We ran optB88-vdW//r2SCAN+rVV10 on the reaction SiH(NMe2)3 → Si(NMe2)3* + H* (SiH(NMe2)3 = tris(dimethylamino)silane) at a full inhibitor layer of butanethiol (bound by BuSH → C4H9S* + ½ H2; 6.1 per nm²) on clean (110) facet of W (slab cell with a surface area of 1.48 nm²) (remark: not checked against measurements; from a constrained structure, not a true saddle; the inhibitors move aside, over an unknown barrier) and found that its transition-state level, with the zero of energy at the separated reactants is 7.83 eV and its activation barrier relative to the adsorbed state is 8.47 eV.

When the reaction [C6H5O]* + HfCl4 → Cl* + [C6H5O]HfCl3 at a full inhibitor layer of phenol (bound by phenol → C6H5O* + ½ H2; 4.7 per nm²) on bare Cu(111) (1.48 nm² cell, gas at 10 Pa) is calculated with transition-state theory on r2SCAN+rVV10 (remark: not checked against measurements; a lower path may exist; from a constrained structure, not a true saddle; the top may be a constrained point on the way into the layer; with estimated vibrations), the log10 of the net rate per site in s⁻¹ at 150 °C, ignoring competing reactions is -7.2, the log10 of the net rate per site in s⁻¹ at 250 °C, ignoring competing reactions is -5.7 and the log10 of the net rate per site in s⁻¹ at 350 °C, ignoring competing reactions is -4.7.

When the reaction Ru(EtCp)2 → Ru(EtCp)* + EtCp* (Ru(EtCp)2 = bis(ethylcyclopentadienyl)ruthenium) on OH-terminated disordered RuO2 layer on Ru(0001) at 3.8 OH/nm², modelling native ruthenium oxide (in-plane cell area 1.57 nm², pressure of the gas 10 Pa) is calculated with transition-state theory on optB88-vdW//r2SCAN+rVV10 (remark: r2SCAN+rVV10 missed its lab check on sticking probabilities; a lower path may exist; its electronic state is in doubt; one patch of a glass that a learned potential made; the product can fall back, so it assumes a further step that takes 1 s; the saddle covers only part of the step; with estimated vibrations), the log10 of the net rate per site in s⁻¹ at 150 °C, ignoring competing reactions is -20.1, the log10 of the net rate per site in s⁻¹ at 250 °C, ignoring competing reactions is -18.3, the log10 of the net rate per site in s⁻¹ at 350 °C, ignoring competing reactions is -17.8 and the log10 of the net rate per site in s⁻¹ at 450 °C, ignoring competing reactions is -17.4.

We ran transition-state theory on rev-vdW-DF2//r2SCAN+rVV10 on the reaction AlHMe2 → AlC2H6* + H* (AlHMe2 = hydridodimethylaluminium) on amorphous SiO2 surface with an OH density of 4.1 nm⁻² (in-plane cell area 1.45 nm², pressure of the gas 10 Pa) (remark: this method missed its lab check on sticking probabilities; one patch of a glass that a learned potential made; the slab has a lower form; with estimated vibrations) and found that its log10 of the net rate per site in s⁻¹ at 150 °C, ignoring competing reactions is -1.3, its log10 of the net rate per site in s⁻¹ at 250 °C, ignoring competing reactions is -1.2, its log10 of the net rate per site in s⁻¹ at 350 °C, ignoring competing reactions is -1.3 and its log10 of the net rate per site in s⁻¹ at 450 °C, ignoring competing reactions is -1.3.

When the reaction O-[C3H9Si]* + InCp → O-In* + [C3H9Si]C5H5 (InCp = (cyclopentadienyl)indium) at a full inhibitor layer of (dimethylamino)trimethylsilane (bound by SiMe3(NMe2) + H* → SiC3H9* + C2H7N; 2.7 per nm²), less one molecule per cell, on amorphous Al2O3 with 7.2 OH per nm² (1.11 nm² cell) is calculated with r2SCAN+rVV10 (remark: one patch of a glass that a learned potential made; the slab has a lower form), the reacting Si-C distance at the transition state is 2.00 Å, the reacting In-O distance at the transition state is 2.12 Å, the reacting Si-O distance at the transition state is 2.16 Å, the shortest reacting In–C distance at the TS (of 5) is 2.90 Å and the longest reacting In–C bond distance in the transition-state structure, of 5 is 3.47 Å.

We ran r2SCAN+rVV10 on the reaction RuO4 → RuO3* + O* at a full inhibitor layer of butyltrihydroxysilane (bound by Si(nBu)(OH)3 → SiC4H11O3* + ½ H2; 5.1 per nm²), less one molecule per cell, on clean (0001) facet of Ru (slab cell with a surface area of 1.57 nm²) (remark: not checked against measurements; the reference layer relaxed to a lower form) and found that its reaction energy before product desorption, relative to the separated reactants is -4.19 eV.

We ran rev-vdW-DF2//r2SCAN+rVV10 on the reaction Mo(CO)6 → Mo(CO)5* + CO on bare amorphous HfO2 (1.19 nm² cell) (remark: this method missed its lab check on desorption; one patch of a glass that a learned potential made) and found that its energy of desorption of the volatile product is 0.17 eV.

When tricarbonyl(trimethylenemethane)ruthenium adsorbed on a full inhibitor layer of pinacolborane (bound by HBpin → HBpin*; 2.2 per nm²), less one molecule per cell, on clean TiN(100) (in-plane cell area 1.78 nm², pressure of the gas 10 Pa) is calculated with transition-state theory on optB88-vdW//r2SCAN+rVV10 (remark: not checked against measurements; its electronic state is in doubt; the inhibitors move aside, over an unknown barrier; with estimated vibrations), the base-10 logarithm of the equilibrium fractional coverage of the intact adsorbate at 250 °C, without reactions is -2.7.